Calculated properties

Pnma YAlO3(110) on R-3c Ga2O3(10-11), fit 2; r2SCAN+rVV10 with HSE06 band edges; valence band discontinuity ΔEv (positive if higher in YAlO3): 0.338 eV; conduction band discontinuity ΔEc (positive if higher in YAlO3): 3.06 eV
rhombohedral Al2O3(01-12)/orthorhombic BaSi2O5(100) heterojunction; r2SCAN+rVV10 with HSE06 band edges; valence band discontinuity ΔEv (positive if higher in Al2O3): 1.15 eV; conduction band discontinuity ΔEc (positive if higher in Al2O3): 2.67 eV